DFT results

Within GGA-PBEsol, the point defect S<sub>O</sub> (site 4 of 9) in O<sub>9</sub>YZr<sub>4</sub> (space group P1) (5.56% S) (remark: doubtful: the average over energy may be far from the value at the Fermi level itself, and can even change the other way) is found to have a near-Fermi-level density of states (DOS, window half-width ≈ 0.4 eV) of 0.286 states/eV per atom.